Relaxed structures from a DFT study of the etch step (*O)3Si(CF3) + HF(g) + H2O(g) → (*O)3SiF + CHF3(g) + H2O(g) (HF replacing CF3, with H2O as the proton's relay) on α-cristobalite SiO2(101) with 4.9 single silanols per nm²

They can include metastable forms, forms that only their symmetry keeps from distorting, and reference structures, such as a clean host or a free molecule. Many lattices were held, and may come from another functional. Learned potentials proposed many of the starting structures, and made any amorphous part.

A slab (1 C, 4 F, 18 H, 64 O and 32 Si atoms), relaxed in r2SCAN+rVV10 with the first 40 atoms held:
119
Lattice="12.8567 0 0 -2.0524 12.6918 0 0 0 25" pbc="T T F"
H 7.08 2.814 6
H 3.353 5.987 6
H -0.375 9.16 6
H 8.755 12.333 6
H 1.73 0.184 6.474
H 10.859 3.357 6.474
H 7.132 6.53 6.474
H 3.405 9.703 6.474
O 5.86 1.102 7.332
O 2.133 4.275 7.332
O 11.262 7.448 7.332
O 7.535 10.621 7.332
Si 6.589 2.542 7.355
Si 2.862 5.715 7.355
Si -0.866 8.888 7.355
Si 8.264 12.061 7.355
Si 2.254 0.295 7.843
O 9.267 0.518 7.774
Si 11.383 3.467 7.843
O 5.539 3.691 7.774
Si 7.656 6.64 7.843
O 1.812 6.864 7.774
Si 3.929 9.813 7.843
O 10.941 10.037 7.774
O 0 2.816 7.898
O 9.129 5.989 7.898
O 5.402 9.162 7.898
O 1.675 12.335 7.898
Si 5.232 0.017 8.345
O 2.383 1.84 8.29
Si 1.505 3.19 8.345
O 11.512 5.013 8.29
Si 10.634 6.363 8.345
O 7.785 8.186 8.29
Si 6.907 9.536 8.345
O 4.058 11.358 8.29
O 7.806 2.577 8.414
O 4.078 5.75 8.414
O 0.351 8.923 8.414
O 9.481 12.096 8.414
Si 9.109 1.725 8.846
Si 10.776 11.234 8.849
O 10.413 2.674 8.867
Si 5.372 4.89 8.852
O 6.68 5.841 8.866
Si 1.653 8.067 8.852
O 2.954 9.025 8.864
O -0.775 12.189 8.869
O 5.287 0.639 9.836
O 1.513 3.832 9.825
O 10.705 6.991 9.827
O 6.909 10.174 9.832
O 5.127 4.294 10.332
O 10.533 10.631 10.326
O 8.938 1.173 10.36
O 1.476 7.501 10.351
O 9.235 5.305 11.179
O 1.792 11.638 11.222
Si 4.622 0.361 11.275
O 0.19 2.133 11.309
Si 0.916 3.588 11.302
Si 10.048 6.706 11.271
O 5.575 8.45 11.293
Si 6.334 9.874 11.308
O 3.602 1.553 11.631
O 9.024 7.91 11.602
O -0.126 4.75 11.687
O 5.305 11.062 11.73
Si 5.688 4.451 11.844
Si 11.093 10.785 11.836
Si 9.464 1.398 11.871
O 7.167 3.81 11.927
Si 1.989 7.679 11.879
O -0.284 10.156 11.939
O 10.921 0.75 12.114
O 3.461 7.048 12.065
O -1.622 12.351 12.215
O 9.56 2.942 12.325
Si 8.659 4.298 12.311
O 5.827 6.004 12.254
O 2.114 9.242 12.296
Si 1.222 10.584 12.319
O 5.79 0.356 12.413
Si 12.488 1.047 12.362
O 2.127 3.621 12.368
O 11.178 6.688 12.423
Si 5.002 7.389 12.393
O 7.534 9.928 12.383
O 8.426 0.602 12.841
Si 3.391 2.7 12.761
O 4.706 3.638 12.843
Si -0.318 5.898 12.834
O 0.937 6.915 12.823
Si 8.817 9.017 12.765
O 10.101 10.006 12.845
Si 5.113 12.285 12.756
O 8.712 5.078 13.728
O 1.285 11.327 13.771
O -0.213 1.602 13.894
O 5.138 8.012 13.877
H 0.679 1.803 14.218
O 2.983 1.987 14.167
H 8.71 7.352 14.244
H 6.022 8.138 14.245
O 8.474 8.287 14.172
H 3.313 1.092 14.314
O -0.386 5.294 14.317
H 1.878 10.943 14.424
H 9.207 4.662 14.465
C 4.977 11.654 14.558
H 11.699 4.83 14.675
F 3.942 10.796 14.774
H 11.254 1.444 14.921
H 9.715 1.127 15.005
F 6.096 11.012 14.963
F 6.847 0.001 15.415
O 10.435 1.595 15.446
H 10.315 2.961 15.482
F 10.311 3.986 15.486

A slab (1 C, 4 F, 18 H, 64 O and 32 Si atoms), relaxed in r2SCAN+rVV10 with the first 40 atoms held:
119
Lattice="12.8567 0 0 -2.0524 12.6918 0 0 0 25" pbc="T T F"
H 7.08 2.814 6
H 3.353 5.987 6
H -0.375 9.16 6
H 8.755 12.333 6
H 1.73 0.184 6.474
H 10.859 3.357 6.474
H 7.132 6.53 6.474
H 3.405 9.703 6.474
O 5.86 1.102 7.332
O 2.133 4.275 7.332
O 11.262 7.448 7.332
O 7.535 10.621 7.332
Si 6.589 2.542 7.355
Si 2.862 5.715 7.355
Si -0.866 8.888 7.355
Si 8.264 12.061 7.355
Si 2.254 0.295 7.843
O 9.267 0.518 7.774
Si 11.383 3.467 7.843
O 5.539 3.691 7.774
Si 7.656 6.64 7.843
O 1.812 6.864 7.774
Si 3.929 9.813 7.843
O 10.941 10.037 7.774
O 0 2.816 7.898
O 9.129 5.989 7.898
O 5.402 9.162 7.898
O 1.675 12.335 7.898
Si 5.232 0.017 8.345
O 2.383 1.84 8.29
Si 1.505 3.19 8.345
O 11.512 5.013 8.29
Si 10.634 6.363 8.345
O 7.785 8.186 8.29
Si 6.907 9.536 8.345
O 4.058 11.358 8.29
O 7.806 2.577 8.414
O 4.078 5.75 8.414
O 0.351 8.923 8.414
O 9.481 12.096 8.414
Si 9.108 1.726 8.845
Si 10.776 11.234 8.849
O 10.414 2.673 8.868
Si 5.372 4.89 8.852
O 6.68 5.841 8.866
Si 1.652 8.067 8.853
O 2.954 9.025 8.864
O -0.775 12.189 8.868
O 5.288 0.639 9.835
O 1.515 3.826 9.827
O 10.706 6.991 9.828
O 6.909 10.173 9.832
O 5.128 4.294 10.333
O 10.532 10.635 10.328
O 8.931 1.173 10.358
O 1.472 7.503 10.351
O 9.239 5.299 11.176
O 1.795 11.63 11.214
Si 4.62 0.356 11.273
O 0.19 2.131 11.316
Si 0.919 3.584 11.305
Si 10.05 6.701 11.271
O 5.579 8.443 11.29
Si 6.335 9.868 11.308
O 3.597 1.544 11.631
O 9.024 7.904 11.601
O -0.121 4.748 11.686
O 5.305 11.054 11.733
Si 5.687 4.447 11.846
Si 11.09 10.785 11.838
Si 9.461 1.393 11.867
O 7.169 3.809 11.927
Si 1.986 7.678 11.88
O -0.286 10.158 11.938
O 10.917 0.743 12.099
O 3.459 7.048 12.059
O -1.628 12.349 12.226
O 9.559 2.937 12.326
Si 8.661 4.295 12.31
O 5.822 6 12.259
O 2.11 9.241 12.3
Si 1.221 10.584 12.317
O 5.788 0.349 12.412
Si 12.48 1.044 12.365
O 2.129 3.615 12.373
O 11.179 6.684 12.423
Si 5 7.386 12.39
O 7.535 9.921 12.382
O 8.424 0.597 12.839
Si 3.392 2.691 12.764
O 4.708 3.627 12.842
Si -0.316 5.893 12.835
O 0.938 6.912 12.825
Si 8.818 9.01 12.765
O 10.101 9.999 12.845
Si 5.112 12.28 12.754
O 8.717 5.077 13.726
O 1.279 11.332 13.766
O -0.243 1.599 13.899
O 5.131 8.015 13.873
H 0.642 1.809 14.234
O 2.995 1.974 14.171
H 8.706 7.342 14.238
H 6.014 8.145 14.243
O 8.475 8.279 14.171
H 3.294 1.064 14.293
O -0.384 5.284 14.315
H 1.905 10.975 14.405
H 9.217 4.662 14.46
C 4.982 11.648 14.557
H 11.704 4.81 14.667
F 3.92 10.824 14.783
H 11.198 1.422 14.914
F 6.082 10.963 14.939
H 9.652 1.138 14.988
O 10.38 1.586 15.437
F 4.85 12.686 15.423
H 10.293 2.953 15.473
F 10.313 3.979 15.478

A slab (1 C, 4 F, 18 H, 64 O and 32 Si atoms), relaxed in r2SCAN+rVV10 with the first 40 atoms held:
119
Lattice="12.8567 0 0 -2.0524 12.6918 0 0 0 25" pbc="T T F"
H 7.08 2.814 6
H 3.353 5.987 6
H -0.375 9.16 6
H 8.755 12.333 6
H 1.73 0.184 6.474
H 10.859 3.357 6.474
H 7.132 6.53 6.474
H 3.405 9.703 6.474
O 5.86 1.102 7.332
O 2.133 4.275 7.332
O 11.262 7.448 7.332
O 7.535 10.621 7.332
Si 6.589 2.542 7.355
Si 2.862 5.715 7.355
Si -0.866 8.888 7.355
Si 8.264 12.061 7.355
Si 2.254 0.295 7.843
O 9.267 0.518 7.774
Si 11.383 3.467 7.843
O 5.539 3.691 7.774
Si 7.656 6.64 7.843
O 1.812 6.864 7.774
Si 3.929 9.813 7.843
O 10.941 10.037 7.774
O 0 2.816 7.898
O 9.129 5.989 7.898
O 5.402 9.162 7.898
O 1.675 12.335 7.898
Si 5.232 0.017 8.345
O 2.383 1.84 8.29
Si 1.505 3.19 8.345
O 11.512 5.013 8.29
Si 10.634 6.363 8.345
O 7.785 8.186 8.29
Si 6.907 9.536 8.345
O 4.058 11.358 8.29
O 7.806 2.577 8.414
O 4.078 5.75 8.414
O 0.351 8.923 8.414
O 9.481 12.096 8.414
Si 9.108 1.723 8.85
Si 5.373 4.889 8.844
O 10.411 2.675 8.865
O 6.677 5.845 8.869
Si 1.654 8.067 8.854
O 2.956 9.024 8.865
Si 10.776 11.236 8.853
O -0.772 12.187 8.866
O 5.288 0.641 9.834
O 1.518 3.833 9.825
O 10.688 6.999 9.824
O 6.906 10.173 9.831
O 5.141 4.263 10.318
O 10.536 10.663 10.343
O 8.921 1.172 10.357
O 1.497 7.502 10.358
O 9.226 5.333 11.216
O 1.764 11.671 11.226
Si 4.612 0.383 11.271
O 0.157 2.141 11.286
Si 0.89 3.585 11.29
Si 10.033 6.736 11.272
O 5.538 8.511 11.336
Si 6.321 9.926 11.309
O 3.614 1.604 11.606
O 9.016 7.949 11.596
O -0.134 4.774 11.654
O 5.294 11.115 11.704
Si 5.691 4.46 11.822
Si 9.452 1.406 11.871
Si 1.977 7.705 11.894
Si 11.077 10.836 11.861
O 7.156 3.816 11.991
O -0.303 10.196 11.97
O 10.902 0.744 12.076
O 3.448 7.076 12.137
O 5.821 6.026 12.177
O 9.564 2.959 12.283
Si 8.666 4.307 12.341
O 2.094 9.271 12.291
Si 1.206 10.62 12.333
O -1.642 12.394 12.263
O 5.76 0.379 12.425
Si 12.447 1.09 12.392
O 2.093 3.623 12.374
O 11.18 6.73 12.406
Si 5.004 7.403 12.386
O 7.512 9.958 12.391
Si 3.374 2.722 12.75
O 8.389 0.643 12.831
Si -0.329 5.915 12.802
O 0.925 6.934 12.834
Si 8.803 9.053 12.762
Si 5.097 12.322 12.756
O 4.661 3.723 12.85
O 10.084 10.035 12.855
O 8.792 5.087 13.749
O 1.286 11.354 13.786
O 12.569 1.727 13.875
O 5.226 7.883 13.931
H 0.594 1.872 14.241
O 3.048 2.024 14.177
H 6.116 8.187 14.175
O 8.421 8.314 14.158
H 3.347 1.117 14.316
O -0.425 5.286 14.282
H 8.776 7.424 14.29
H 1.944 11.01 14.401
H 11.749 4.633 14.46
H 8.247 4.808 14.524
C 4.921 11.598 14.52
H 4.659 4.809 14.602
F 3.93 10.648 14.581
H 5.002 6.275 14.977
F 6.042 10.986 14.951
O 5.004 5.362 15.32
F 4.595 12.536 15.434
H 6.338 4.883 15.608
F 7.257 4.526 15.751

A slab (1 C, 4 F, 18 H, 64 O and 32 Si atoms), relaxed in r2SCAN+rVV10 with the first 40 atoms held:
119
Lattice="12.8567 0 0 -2.0524 12.6918 0 0 0 25" pbc="T T F"
H 7.08 2.814 6
H 3.353 5.987 6
H -0.375 9.16 6
H 8.755 12.333 6
H 1.73 0.184 6.474
H 10.859 3.357 6.474
H 7.132 6.53 6.474
H 3.405 9.703 6.474
O 5.86 1.102 7.332
O 2.133 4.275 7.332
O 11.262 7.448 7.332
O 7.535 10.621 7.332
Si 6.589 2.542 7.355
Si 2.862 5.715 7.355
Si -0.866 8.888 7.355
Si 8.264 12.061 7.355
Si 2.254 0.295 7.843
O 9.267 0.518 7.774
Si 11.383 3.467 7.843
O 5.539 3.691 7.774
Si 7.656 6.64 7.843
O 1.812 6.864 7.774
Si 3.929 9.813 7.843
O 10.941 10.037 7.774
O 0 2.816 7.898
O 9.129 5.989 7.898
O 5.402 9.162 7.898
O 1.675 12.335 7.898
Si 5.232 0.017 8.345
O 2.383 1.84 8.29
Si 1.505 3.19 8.345
O 11.512 5.013 8.29
Si 10.634 6.363 8.345
O 7.785 8.186 8.29
Si 6.907 9.536 8.345
O 4.058 11.358 8.29
O 7.806 2.577 8.414
O 4.078 5.75 8.414
O 0.351 8.923 8.414
O 9.481 12.096 8.414
Si 1.649 8.067 8.847
Si 10.778 11.235 8.843
Si 9.111 1.725 8.851
O 10.413 2.676 8.865
Si 5.372 4.89 8.852
O 6.679 5.842 8.867
O 2.954 9.022 8.866
O -0.775 12.191 8.868
O 5.284 0.638 9.834
O 1.528 3.839 9.822
O 10.684 6.988 9.832
O 6.914 10.146 9.846
O 5.125 4.289 10.33
O 1.436 7.503 10.341
O 10.549 10.622 10.317
O 8.963 1.172 10.366
O 9.24 5.305 11.21
O 1.822 11.616 11.234
Si 4.633 0.35 11.276
O 0.193 2.135 11.277
Si 0.926 3.584 11.293
Si 10.049 6.707 11.29
O 5.567 8.444 11.341
Si 6.359 9.852 11.333
O 3.594 1.525 11.638
O -0.112 4.744 11.686
O 9.035 7.912 11.65
Si 5.699 4.427 11.839
Si -1.73 10.791 11.815
O 5.325 11.04 11.751
Si 9.487 1.389 11.885
O 7.178 3.787 11.9
Si 1.989 7.645 11.853
O -0.259 10.133 11.924
O 3.457 6.993 11.963
O 10.95 0.742 12.114
O -1.568 12.362 12.169
Si 12.517 1.04 12.335
O 9.583 2.937 12.325
Si 8.661 4.277 12.323
O 5.825 5.975 12.272
O 2.134 9.202 12.307
Si 1.249 10.552 12.313
O 5.807 0.358 12.4
O 2.13 3.599 12.37
O 11.202 6.686 12.421
Si 4.979 7.343 12.386
O 7.548 9.895 12.417
Si 5.13 12.287 12.747
O 8.435 0.591 12.826
Si 3.397 2.683 12.757
O 4.72 3.604 12.836
Si -0.308 5.886 12.835
O 0.962 6.889 12.829
Si 8.871 9.034 12.812
O 10.127 10.059 12.839
O 8.652 5.032 13.749
O 1.341 11.31 13.758
O -0.123 1.596 13.865
O 5.143 7.839 13.914
H 0.786 1.804 14.139
O 2.985 1.979 14.172
H 4.797 8.695 14.185
O -0.374 5.27 14.313
H 8.387 7.488 14.339
O 8.753 8.378 14.278
H 3.377 1.116 14.353
H 9.183 4.688 14.491
H 1.54 10.769 14.526
C 4.92 11.628 14.537
F 4.116 10.501 14.569
H 11.667 4.941 14.721
H 11.436 1.649 14.901
F 6.077 11.265 15.118
O 10.575 1.794 15.369
F 4.321 12.519 15.356
H 10.42 3.148 15.559
F 10.323 4.162 15.609
H 10.572 1.247 16.161

A slab (1 F, 15 H, 63 O and 32 Si atoms), relaxed in r2SCAN+rVV10 with the first 40 atoms held:
111
Lattice="12.8567 0 0 -2.0524 12.6918 0 0 0 22.5" pbc="T T F"
H 7.08 2.814 6
H 3.353 5.987 6
H -0.375 9.16 6
H 8.755 12.333 6
H 1.73 0.184 6.474
H 10.859 3.357 6.474
H 7.132 6.53 6.474
H 3.405 9.703 6.474
O 5.86 1.102 7.332
O 2.133 4.275 7.332
O 11.262 7.448 7.332
O 7.535 10.621 7.332
Si 6.589 2.542 7.355
Si 2.862 5.715 7.355
Si -0.866 8.888 7.355
Si 8.264 12.061 7.355
Si 2.254 0.295 7.843
O 9.267 0.518 7.774
Si 11.383 3.467 7.843
O 5.539 3.691 7.774
Si 7.656 6.64 7.843
O 1.812 6.864 7.774
Si 3.929 9.813 7.843
O 10.941 10.037 7.774
O 0 2.816 7.898
O 9.129 5.989 7.898
O 5.402 9.162 7.898
O 1.675 12.335 7.898
Si 5.232 0.017 8.345
O 2.383 1.84 8.29
Si 1.505 3.19 8.345
O 11.512 5.013 8.29
Si 10.634 6.363 8.345
O 7.785 8.186 8.29
Si 6.907 9.536 8.345
O 4.058 11.358 8.29
O 7.806 2.577 8.414
O 4.078 5.75 8.414
O 0.351 8.923 8.414
O 9.481 12.096 8.414
Si 9.107 1.72 8.847
Si 10.778 11.239 8.848
O 10.409 2.674 8.865
Si 5.378 4.893 8.851
O 6.68 5.848 8.866
Si 1.648 8.066 8.854
O 2.955 9.018 8.867
O -0.771 12.19 8.866
O 5.272 0.632 9.839
O 1.56 3.827 9.826
O 10.654 7.006 9.824
O 6.924 10.161 9.834
O 8.921 1.13 10.339
O 5.185 4.308 10.346
O 10.545 10.679 10.342
O 1.431 7.501 10.352
O 0.165 2.089 11.2
Si 4.652 0.354 11.298
Si 0.914 3.523 11.268
O 9.258 5.324 11.263
Si 10.032 6.747 11.289
O 5.515 8.491 11.296
Si 6.322 9.895 11.304
O 1.847 11.616 11.294
O -0.127 4.696 11.634
O 3.607 1.536 11.653
O 9.017 7.94 11.668
O 5.299 11.094 11.681
Si 9.47 1.344 11.847
Si -1.74 10.828 11.847
Si 5.722 4.491 11.864
Si 1.957 7.637 11.879
O -0.272 10.169 11.929
O 10.934 0.692 12.034
O 7.19 3.853 12.043
O 3.438 7.009 12.005
O 9.601 2.904 12.224
Si 12.472 1.061 12.332
O 5.829 6.047 12.276
O 2.079 9.183 12.348
O -1.578 12.385 12.282
O 5.827 0.399 12.414
O 2.076 3.515 12.397
Si 8.723 4.257 12.363
O 11.229 6.741 12.375
Si 4.962 7.404 12.369
O 7.501 9.919 12.402
Si 1.233 10.559 12.37
O 8.438 0.579 12.83
Si 3.423 2.701 12.761
O 4.693 3.693 12.833
Si -0.344 5.843 12.763
O 0.953 6.808 12.838
Si 8.829 9.081 12.813
O 10.109 10.067 12.844
Si 5.124 12.279 12.758
O -0.234 1.782 13.791
O 8.816 4.871 13.857
O 5.171 7.954 13.883
O 1.343 11.163 13.869
H 1.11 12.084 14.023
H 0.607 1.657 14.247
O 3.172 1.98 14.209
O -0.691 5.137 14.186
H 9.688 5.09 14.209
H 4.741 8.772 14.151
F 4.954 11.632 14.189
H -0.465 4.204 14.274
O 8.686 8.459 14.293
H 7.881 7.969 14.491
H 3.808 2.155 14.908

A slab (1 F, 15 H, 63 O and 32 Si atoms), relaxed in r2SCAN+rVV10 with the first 40 atoms held:
111
Lattice="12.8567 0 0 -2.0524 12.6918 0 0 0 22.5" pbc="T T F"
H 7.08 2.814 6
H 3.353 5.987 6
H -0.375 9.16 6
H 8.755 12.333 6
H 1.73 0.184 6.474
H 10.859 3.357 6.474
H 7.132 6.53 6.474
H 3.405 9.703 6.474
O 5.86 1.102 7.332
O 2.133 4.275 7.332
O 11.262 7.448 7.332
O 7.535 10.621 7.332
Si 6.589 2.542 7.355
Si 2.862 5.715 7.355
Si -0.866 8.888 7.355
Si 8.264 12.061 7.355
Si 2.254 0.295 7.843
O 9.267 0.518 7.774
Si 11.383 3.467 7.843
O 5.539 3.691 7.774
Si 7.656 6.64 7.843
O 1.812 6.864 7.774
Si 3.929 9.813 7.843
O 10.941 10.037 7.774
O 0 2.816 7.898
O 9.129 5.989 7.898
O 5.402 9.162 7.898
O 1.675 12.335 7.898
Si 5.232 0.017 8.345
O 2.383 1.84 8.29
Si 1.505 3.19 8.345
O 11.512 5.013 8.29
Si 10.634 6.363 8.345
O 7.785 8.186 8.29
Si 6.907 9.536 8.345
O 4.058 11.358 8.29
O 7.806 2.577 8.414
O 4.078 5.75 8.414
O 0.351 8.923 8.414
O 9.481 12.096 8.414
Si 9.109 1.72 8.85
Si 10.777 11.239 8.846
O 10.409 2.677 8.864
Si 5.377 4.891 8.854
O 6.679 5.848 8.866
Si 1.649 8.066 8.854
O 2.954 9.02 8.867
O -0.771 12.188 8.867
O 5.27 0.629 9.84
O 1.553 3.844 9.816
O 10.649 7.005 9.825
O 6.921 10.16 9.835
O 8.944 1.133 10.346
O 5.176 4.304 10.345
O 10.546 10.661 10.332
O 1.436 7.509 10.356
O 0.156 2.123 11.202
Si 4.64 0.376 11.299
Si 0.9 3.561 11.258
O 9.217 5.349 11.263
Si 10.009 6.761 11.286
O 5.492 8.507 11.3
Si 6.307 9.906 11.301
O 1.833 11.636 11.305
O 3.604 1.564 11.638
O -0.146 4.736 11.608
O 9.004 7.968 11.652
O 5.291 11.116 11.666
Si 11.096 10.844 11.84
Si 9.471 1.368 11.861
Si 5.691 4.486 11.872
Si 1.945 7.65 11.887
O 3.424 7.032 12.045
O -0.297 10.169 11.962
O 10.938 0.738 12.095
O 7.164 3.858 12.055
O 9.582 2.932 12.223
O -1.587 12.403 12.232
Si 12.49 1.092 12.345
O 5.805 6.047 12.268
O 5.812 0.413 12.419
O 2.066 3.586 12.379
Si 8.692 4.277 12.366
O 11.197 6.754 12.383
Si 4.959 7.412 12.378
O 2.058 9.202 12.355
O 7.477 9.929 12.409
Si 1.212 10.579 12.358
O 8.426 0.598 12.829
Si 3.375 2.716 12.758
O 4.66 3.691 12.837
Si -0.367 5.862 12.755
O 0.922 6.84 12.841
Si 8.813 9.098 12.807
O 10.082 10.1 12.846
Si 5.116 12.296 12.75
O -0.141 1.781 13.805
O 1.31 11.332 13.804
O 8.796 4.898 13.858
O 5.206 7.959 13.889
H 0.769 1.765 14.138
H 4.859 8.82 14.14
O 3.002 2.02 14.184
O -0.706 5.145 14.174
H 9.676 5.085 14.208
F 4.943 11.63 14.174
H -0.424 4.23 14.29
O 8.687 8.467 14.286
H 3.447 1.191 14.392
H 7.922 7.912 14.471
H 1.007 10.855 14.581
